PBEsol ΔSCF on r2SCAN geometries run on monoclinic HfO2 [P21/c], Se on O's site, charge 0, on the O site with 3 Hf at 2.04 to 2.14 Å, atom: O with 3 Hf at 2.03 to 2.29 Å, 2.8 Å from the defect (remark: such values missed their lab check) finished: O 1s BE shift referenced to the same crystallographic site in the pristine host = -0.36 eV, O 1s XPS chemical shift vs. the mean of all oxygen sites in the defect-free crystal = -0.60 eV